First-principles data

| crystal | case | theory | remark | result |
|---|---|---|---|---|
| regular Si-Si bond with added H and F near the interface of SiO2 on Si(001) (model 2) | 1.9 Å into the Si from interface 1 | HISS | one site in one model; not checked against measurements | binding energy (positive if bound) relative to a free H atom and a free F atom (charge 0 before and after) 7.28 eV; binding energy (positive if bound) relative to a free H atom and a free F atom (Fermi level at the VBM of Si) 7.28 eV; binding energy (positive if bound) relative to a free H atom and a free F atom (Fermi level at mid-gap of Si) 7.28 eV; binding energy (positive if bound) relative to a free H atom and a free F atom (Fermi level at the CBM of Si) 7.28 eV |
| single oxygen vacancy co-decorated with H and F near the amorphous Al2O3/amorphous SiO2 heterointerface | 1.2 Å into the amorphous Al2O3 from interface 1 | HISS | one site in one model; a nearby site is lower; a lower state of another sort isn't counted; includes a wider rearrangement of the stack; a lower structure may be missing; not checked against measurements | binding energy (positive if bound) relative to a free H atom and a free F atom (charge +2 before and after) 8.50 eV; binding energy (positive if bound) relative to a free H atom and a free F atom (Fermi level at the VBM of amorphous Al2O3) 8.50 eV; binding energy (positive if bound) relative to a free H atom and a free F atom (Fermi level at mid-gap of amorphous Al2O3) 8.50 eV |